Within r2SCAN+rVV10, the (001) face of PtGe₂Te₂Se₂ [#12] (terminated by Se over GeTe) is found to have a surface energy of 0.18 J/m2.

The (101̄4) face of MnGe(BO₃)₂ [#148] (terminated by O over O and B) was studied in r2SCAN+U, where its surface energy equals 0.88 J/m2.